Computed values

Hf2CN (P4/nmm), 2 + 2 superlattice
functional: vdW-DF-cx
calculated electronic band gap: 0.00 eV

AsBInN (R3m, no. 160)
functional: DFT-PBEsol
volumetric mass density: 6.031 g/cm3
average nearest-neighbor distance ⟨d_NN⟩: 1.833 Å
unit-cell parameter a: 3.451 Å
lattice parameter c: 17.19 Å
mean separation ⟨d⟩ between arsenic and its 3 closest neighbors: 2.133 Å